First-principles data

## MgCdTe2 in R3m
PBEsol results
CBM effective mass: 0.11 m₀

## ordered Sc₀.₅In₀.₅N in R-3m, under uniaxial strain of -0.75% in the [0001] direction
PBE results
lowest q = 0 optical phonon frequency ν_opt (minus sign if imaginary): 127.8 cm-1
one-third of the trace of the high-frequency dielectric tensor: 9.222